DFT results

Calculations on the orthorhombic germanium selenide (100)/cubic lead selenide (110) heterointerface, fit 3 with r2SCAN+rVV10 with HSE06 band edges yield a valence band lineup (film measured from the substrate) of 0.0589 eV and a conduction band lineup (film measured from the substrate) of 1.08 eV.
Calculations on the hexagonal beryllium oxide (10-10)/rhombohedral CuRhO2(11-20) heterointerface with r2SCAN+rVV10 with HSE06 band edges yield a valence band lineup (film measured from the substrate) of -3.16 eV and a conduction band lineup (film measured from the substrate) of 4.15 eV.
Calculations on the cubic VFeSb(100)/rock-salt nickel oxide (100) heterointerface with r2SCAN+rVV10 with HSE06 band edges yield a valence band lineup (film measured from the substrate) of 1.18 eV and a conduction band lineup (film measured from the substrate) of -2.00 eV.
With r2SCAN+rVV10 with HSE06 band edges, we obtain for Fd-3m Mg2GeO4(110) on P42/mnm SnO2(100) a valence band lineup (film measured from the substrate) of 0.185 eV and a conduction band lineup (film measured from the substrate) of 2.58 eV.
With r2SCAN+rVV10 with HSE06 band edges, we obtain for F-43m ZnS(111)A on Fm-3m CaF2(111), fit 3 a valence band lineup (film measured from the substrate) of 4.45 eV and a conduction band lineup (film measured from the substrate) of -1.64 eV.
With r2SCAN+rVV10 with HSE06 band edges, we obtain for the tetragonal Cu2HgSiTe4(001)/monoclinic lithium orthotantalate (001) heterointerface a valence band lineup (film measured from the substrate) of 3.21 eV and a conduction band lineup (film measured from the substrate) of -2.26 eV.
With r2SCAN+rVV10 with HSE06 band edges, we obtain for the α-SrTa2O6(100)/rhombohedral bismuth ferrite (11-20) heterointerface a valence band lineup (film measured from the substrate) of -1.10 eV and a conduction band lineup (film measured from the substrate) of 0.323 eV.
With r2SCAN+rVV10 with HSE06 band edges, we obtain for the hexagonal actinium bromide (10-10)/hexagonal molybdenum ditelluride (0001) heterointerface a valence band lineup (film measured from the substrate) of -2.63 eV and a conduction band lineup (film measured from the substrate) of 1.09 eV.
Calculations on the cubic indium antimonide (110)/cubic titanium cobalt antimonide (110) heterointerface with r2SCAN+rVV10 with HSE06 band edges yield a valence band lineup (film measured from the substrate) of 0.182 eV and a conduction band lineup (film measured from the substrate) of -1.13 eV.
With r2SCAN+rVV10 with HSE06 band edges, we obtain for the rhombohedral potassium lanthanum sulfide (10-14)/tetragonal tin dioxide (101) heterointerface a valence band lineup (film measured from the substrate) of 1.55 eV and a conduction band lineup (film measured from the substrate) of 2.14 eV.
Calculations on Fd-3m C(100) on P42/nmc ZrO2(001) with r2SCAN+rVV10 with HSE06 band edges yield a valence band lineup (film measured from the substrate) of 3.77 eV and a conduction band lineup (film measured from the substrate) of 3.38 eV.
With r2SCAN+rVV10 with HSE06 band edges, we obtain for Fd-3m C(100) on Fm-3m K2SnCl6(100), fit 2 a valence band lineup (film measured from the substrate) of 0.829 eV and a conduction band lineup (film measured from the substrate) of 2.44 eV.
Calculations on the orthorhombic dicalcium silicide (001)/monoclinic tantalum oxynitride (100) heterointerface with r2SCAN+rVV10 with HSE06 band edges yield a valence band lineup (film measured from the substrate) of 2.02 eV and a conduction band lineup (film measured from the substrate) of -0.383 eV.
Calculations on the hexagonal sodium phosphide (0001)/cubic calcium selenide (100) heterointerface with r2SCAN+rVV10 with HSE06 band edges yield a valence band lineup (film measured from the substrate) of 1.02 eV and a conduction band lineup (film measured from the substrate) of -0.668 eV.
With r2SCAN+rVV10 with HSE06 band edges, we obtain for the monoclinic lithium orthotantalate (001)/orthorhombic La4O4Se3(100) heterointerface a valence band lineup (film measured from the substrate) of -2.48 eV and a conduction band lineup (film measured from the substrate) of 1.45 eV.
With r2SCAN+rVV10 with HSE06 band edges, we obtain for the cubic potassium hexafluorosilicate (111)/cubic silicon(111) heterointerface, fit 3 a valence band lineup (film measured from the substrate) of -4.86 eV and a conduction band lineup (film measured from the substrate) of 4.22 eV.
With r2SCAN+rVV10 with HSE06 band edges, we obtain for the rhombohedral Y6WO12(01-12)/tetragonal tin dioxide (100) heterointerface a valence band lineup (film measured from the substrate) of 1.35 eV and a conduction band lineup (film measured from the substrate) of 2.92 eV.
With r2SCAN+rVV10 with HSE06 band edges, we obtain for the orthorhombic BaPdS2(110)/rhombohedral molybdenum disulfide (0001) heterointerface a valence band lineup (film measured from the substrate) of 0.474 eV and a conduction band lineup (film measured from the substrate) of 0.266 eV.
Calculations on the orthorhombic zinc silicon nitride (010)/monoclinic lanthanum disilicate (011) heterointerface with r2SCAN+rVV10 with HSE06 band edges yield a valence band lineup (film measured from the substrate) of 1.05 eV and a conduction band lineup (film measured from the substrate) of -1.02 eV.
Calculations on the hexagonal silicon nitride (11-20)/tetragonal Ba2ZnN2(110) heterointerface with r2SCAN+rVV10 with HSE06 band edges yield a valence band lineup (film measured from the substrate) of -4.38 eV and a conduction band lineup (film measured from the substrate) of 0.222 eV.
With r2SCAN+rVV10 with HSE06 band edges, we obtain for the tetragonal lithium cyanamide (101)/titanium dioxide (101) [P42/mnm] heterointerface a valence band lineup (film measured from the substrate) of 0.711 eV and a conduction band lineup (film measured from the substrate) of 2.25 eV.
With r2SCAN+rVV10 with HSE06 band edges, we obtain for the rhombohedral sodium lutetium sulfide (10-14)/monoclinic Bi2Se3O10(100) heterointerface a valence band lineup (film measured from the substrate) of 2.01 eV and a conduction band lineup (film measured from the substrate) of 0.564 eV.
Calculations on the cubic cadmium sulfide (110)/cubic rubidium oxide (110) heterointerface, fit 3 with r2SCAN+rVV10 with HSE06 band edges yield a valence band lineup (film measured from the substrate) of -1.41 eV and a conduction band lineup (film measured from the substrate) of -2.05 eV.
With r2SCAN+rVV10 with HSE06 band edges, we obtain for Fm-3m BaTe(100) on I-42m Zr3GeO8(001) a valence band lineup (film measured from the substrate) of 3.26 eV and a conduction band lineup (film measured from the substrate) of -0.413 eV.